Simulation summary

Compound, Space group, Case, Method, Remark, ZPE-uncorrected E_bind(N_i–vacancy) with attraction taken as positive [eV], "N–vacancy binding energy (relative to interstitial N, positive for attraction, with r2SCAN ZPE correction) [eV]"
titanium diboride, P6/mmm, "nitrogen trapped by the boron vacancy, nearest neighbors of N: 3 B", RPBE on rescaled r2SCAN geometries, not checked against measurements, 4.73, 4.77